DFT results

LAK on r2SCAN geometries predicts that InGaZnO4 (R3m) with Ta on 25% of the Ga sites (3.1×10²¹ cm⁻³) (crystal with Ga and Zn in separate layers, periodic array of neutral dopants, at the undoped r2SCAN lattice, no spin-orbit coupling) (remark: not checked against measurements; dopant states pin the Fermi level, so the carrier count is an estimate) has a net magnetic moment per dopant of 0.81 μ_B, a Ta magnetic moment of 0.52 μ_B and a contribution of Ta's neighbours to the magnetic moment of 0.00 μ_B.